OFR2 gives BaScAl<sub>2</sub>O<sub>6</sub> (R-3) a calculated band gap of 0.00 eV.